DFT results

Q: What does HSE give for a pair made of lanthanum on the hafnium site and tungsten on the hafnium site (La_{Hf}–W_{Hf}) in ZrHfO4 [Pc] (ordered alloy)?
A: The transition level above valence band (-1/-2) is 4.78 eV and the transition level below conduction band (-1/-2) is 0.80 eV.

Q: What does HSE give for a vacancy on the aluminum sublattice (V_{Al}) in AlGa3Sb4 [P-43m]?
A: The transition level above valence band (-1/-2) is 0.36 eV, the transition level below conduction band (-1/-2) is 0.70 eV, the transition level above valence band (-2/-3) is 0.53 eV and the transition level below conduction band (-2/-3) is 0.53 eV.

Q: What does r²SCAN with HSE06 band edges give for fluorine on the oxygen site (F_{O}) in ilmenite-type ZnGeO3 [R-3]?
A: The transition level above valence band (+1/0) is 4.40 eV and the transition level below conduction band (+1/0) is 0.02 eV.

Task: estimate the DD-RSH-CAM result for a vacancy on the sulfur sublattice (V_{S}) in BiKS2 [R-3m] (remark: further charges may be stable).
Answer: transition level above valence band (+2/0) 1.73 eV and transition level below conduction band (+2/0) 0.63 eV

Q: What does r²SCAN with HSE06 band edges give for N on O's site in Ca3Zn3Te2O12 [Ia-3d]?
A: The transition level above valence band (+1/0) is 1.35 eV, the transition level below conduction band (+1/0) is 2.88 eV, the transition level above valence band (0/-1) is 2.64 eV and the transition level below conduction band (0/-1) is 1.59 eV.

Task: estimate the HSE result for a vacancy on the holmium sublattice (V_{Ho}) in Ho3PrS6 [P2_1/m] (on the 2e position, fractional coordinates 0.44, 0.25, 0.33) (remark: 4f levels left out).
Answer: transition level above valence band (-1/-3) 1.10 eV and transition level below conduction band (-1/-3) 0.69 eV

Task: estimate the r²SCAN+rVV10 with HSE06 band edges result for oxygen on the antimony site (O_{Sb}) in wurtzite AlSb [P6_3mc] (remark: further charges may be stable).
Answer: transition level above valence band (+1/-1) 0.58 eV, transition level below conduction band (+1/-1) 1.06 eV, transition level above valence band (-1/-2) 1.62 eV and transition level below conduction band (-1/-2) 0.02 eV

Q: What does HSE give for tin on the bismuth site (Sn_{Bi}) in InBiS3 [P2_1/m]?
A: The transition level above valence band (+1/-1) is 1.18 eV and the transition level below conduction band (+1/-1) is 0.79 eV.

Q: What does HSE give for Li on Be's site in ZnBe3Se4 [P-43m]?
A: The transition level above valence band (0/-1) is 0.19 eV and the transition level below conduction band (0/-1) is 3.37 eV.

Q: What does HSE give for a vacancy on the copper sublattice (V_{Cu}) in Cu2SrO4 [I4_1/a]?
A: The transition level above valence band (+2/+1) is 0.36 eV, the transition level below conduction band (+2/+1) is 1.96 eV, the transition level above valence band (+1/-1) is 2.11 eV and the transition level below conduction band (+1/-1) is 0.21 eV.

Task: estimate the r²SCAN+rVV10 with HSE06 band edges result for a vacancy on the arsenic sublattice (V_{As}) in SnGa2MgAs4 [I-42m].
Answer: transition level above valence band (+1/0) 0.86 eV, transition level below conduction band (+1/0) 0.31 eV, transition level above valence band (0/-1) 0.91 eV and transition level below conduction band (0/-1) 0.26 eV

Task: estimate the HSE result for a vacancy on the vanadium sublattice (v_{V}) in V2Zn4O9 [P2_1] (site 2a: 0.14 0.17 0.0) (remark: further charges may be stable).
Answer: transition level above valence band (-3/-5) 2.63 eV and transition level below conduction band (-3/-5) 1.36 eV

Q: What does r²SCAN+rVV10 with HSE06 band edges give for S on Se's site in Rb2Se2 [P-62m] (site 2e at 0 0 0.3)?
A: The transition level above valence band (0/-2) is 1.84 eV and the transition level below conduction band (0/-2) is 0.04 eV.

Q: What does r²SCAN give for As on Si's site next to a vacancy of Si in zinc-blende SiGe [F-43m] (an ordered alloy) (remark: As_Si–v_Si(-2) can rearrange into a lower defect; As_Si–v_Si(-3) can rearrange into a lower defect)?
A: The transition level above valence band (-2/-3) is 0.84 eV.

Task: estimate the HSE result for B on Be's site next to a vacancy of O in wurtzite BeO [P63mc] (remark: B_Be–v_O(-3) can rearrange into a lower defect; B_Be–v_O(-5) can rearrange into a lower defect; B_Be–v_O(-5) is lower with its parts further apart; some electrons of B_Be–v_O(-5) may be the host's own; B_Be–v_O(-5) may not be converged; B_Be–v_O can rearrange into a lower defect).
Answer: transition level above valence band (-3/-5) 9.26 eV and transition level below conduction band (-3/-5) 0.31 eV

Task: estimate the r²SCAN with HSE06 band edges result for a vacancy on the niobium sublattice (V_{Nb}) in NbLaBa2O6 [C2/m].
Answer: transition level above valence band (-3/-5) 2.35 eV and transition level below conduction band (-3/-5) 2.23 eV

Task: estimate the HSE result for an aluminum-on-tin antisite (Al_{Sn}) in SnAl4Se7 [Pc].
Answer: transition level above valence band (+1/0) 1.95 eV, transition level below conduction band (+1/0) 1.26 eV, transition level above valence band (0/-1) 2.13 eV and transition level below conduction band (0/-1) 1.08 eV

Task: estimate the r²SCAN with HSE06 band edges result for a vacancy on the copper sublattice (V_{Cu}) in CuAgS [Cmcm].
Answer: transition level above valence band (0/-1) 0.04 eV and transition level below conduction band (0/-1) 0.98 eV

Q: What does r²SCAN with HSE06 band edges give for oxygen on the arsenic site (O_{As}) in Be2GeSiAs4 [I-4]?
A: The transition level above valence band (+1/0) is 0.16 eV, the transition level below conduction band (+1/0) is 1.09 eV, the transition level above valence band (0/-1) is 0.66 eV and the transition level below conduction band (0/-1) is 0.60 eV.

Task: estimate the r²SCAN with HSE06 band edges result for F on O's site in Cu2InGaO4 [P-3m1] (site 2d at 1/3 2/3 0.42).
Answer: transition level above valence band (+1/0) 1.79 eV and transition level below conduction band (+1/0) 0.08 eV

Task: estimate the HSE result for a calcium-on-titanium antisite (Ca_{Ti}) in TiCa4N4 [P-1] (remark: further charges may be stable).
Answer: transition level above valence band (+2/-1) 1.00 eV, transition level below conduction band (+2/-1) 1.48 eV, transition level above valence band (-1/-2) 1.00 eV and transition level below conduction band (-1/-2) 1.48 eV

Task: estimate the HSE result for a magnesium-on-lanthanum antisite (Mg_{La}) in MgLa2GeO6 [R-3].
Answer: transition level above valence band (+1/-1) 1.04 eV and transition level below conduction band (+1/-1) 4.95 eV

Q: What does r²SCAN+rVV10 with HSE06 band edges give for N on Se's site in Ag2CdGeTeSe3 [Cm] (site 2a at 0.85 0 0.71)?
A: The transition level above valence band (0/-1) is 0.03 eV and the transition level below conduction band (0/-1) is 0.66 eV.

Task: estimate the r²SCAN with HSE06 band edges result for molybdenum on the tantalum site (Mo_{Ta}) in B-Ta2O5 [C2/c].
Answer: transition level above valence band (-2/-3) 4.56 eV and transition level below conduction band (-2/-3) 0.13 eV